DFT results

DFT-LDA run on CuZnHgBS4 (I-4) finished: wavenumber of the lowest-lying optical phonon at the Brillouin zone centre (negative if imaginary) = 50.38 cm⁻¹
r²SCAN run on In3Al3P5N (P3m1) finished: wavenumber of the lowest-lying optical phonon at the Brillouin zone centre (negative if imaginary) = 41.15 cm⁻¹
PET-MAD-S 1.6 (machine-learned potential) run on W2TiSi2C5 (R3m), +3% strain applied along the [0001] axis finished: wavenumber of the lowest-lying optical phonon at the Brillouin zone centre (negative if imaginary) = 57.65 cm⁻¹
GGA-PBEsol run on CaCu2O4 (I41/a) finished: wavenumber of the lowest-lying optical phonon at the Brillouin zone centre (negative if imaginary) = 164.5 cm⁻¹, directionally averaged lattice thermal conductivity κL at 300 K = 14.13 W/mK, κL perpendicular to c at 300 K = 12.92 W/mK, lattice thermal conductivity κL along c at 300 K = 16.55 W/mK, isotropic average of the lattice thermal conductivity tensor at 300 K in the absence of isotopic disorder = 14.28 W/mK
PET-MAD-S 1.6 (machine-learned potential) run on In4Al2PSb5 (P3m1) finished: wavenumber of the lowest-lying optical phonon at the Brillouin zone centre (negative if imaginary) = 24.36 cm⁻¹
rVV10 run on Bi2Ga2STe5 (R3m) finished: wavenumber of the lowest-lying optical phonon at the Brillouin zone centre (negative if imaginary) = -43.41 cm⁻¹
GGA-PBEsol run on Al (R-3m) finished: wavenumber of the lowest-lying optical phonon at the Brillouin zone centre (negative if imaginary) = -53.73 cm⁻¹
r²SCAN run on GaIn3As4 (P2/m), at 3 GPa finished: wavenumber of the lowest-lying optical phonon at the Brillouin zone centre (negative if imaginary) = 36.42 cm⁻¹
r²SCAN run on MgGeSb2O8 (C2/m) finished: wavenumber of the lowest-lying optical phonon at the Brillouin zone centre (negative if imaginary) = 108.6 cm⁻¹, ⟨ε∞⟩ = 3.793, orientationally averaged refractive index in the long-wavelength limit = 1.948
r²SCAN run on Rb2NaAgTiSe4 (C222), under 2 GPa pressure finished: wavenumber of the lowest-lying optical phonon at the Brillouin zone centre (negative if imaginary) = 16.42 cm⁻¹, ⟨ε∞⟩ = 4.493, orientationally averaged refractive index in the long-wavelength limit = 2.120
DFT-LDA run on AuPd2In (P4/mmm) finished: wavenumber of the lowest-lying optical phonon at the Brillouin zone centre (negative if imaginary) = 108.8 cm⁻¹
GGA-PBEsol run on Ag2RbPS4 (I-42m) finished: wavenumber of the lowest-lying optical phonon at the Brillouin zone centre (negative if imaginary) = 28.65 cm⁻¹, ⟨ε∞⟩ = 6.329, orientationally averaged refractive index in the long-wavelength limit = 2.516, optical anisotropy Δn (ne − no) = -0.163
HSEsol run on MoRu2Ni (P-6m2) finished: wavenumber of the lowest-lying optical phonon at the Brillouin zone centre (negative if imaginary) = 112.4 cm⁻¹
r2SCAN+D3(BJ) run on Al4Te3SeAt4 (P1), at 0.5 GPa finished: wavenumber of the lowest-lying optical phonon at the Brillouin zone centre (negative if imaginary) = 24.72 cm⁻¹
GGA-PBEsol run on Ga3AlPAs3 (Pmm2), ε = +1.5% along [010], all other strain components zero finished: wavenumber of the lowest-lying optical phonon at the Brillouin zone centre (negative if imaginary) = 67.29 cm⁻¹
GGA-PBEsol run on anatase-type ZrO2 (I41/amd) finished: wavenumber of the lowest-lying optical phonon at the Brillouin zone centre (negative if imaginary) = 125.8 cm⁻¹, lattice thermal conductivity κL along c at 300 K = 7.854 W/mK; vs experiment: ZrO2 (phase not stated): thermal conductivity 2.1 W/(m K) (ceramic, 298 K)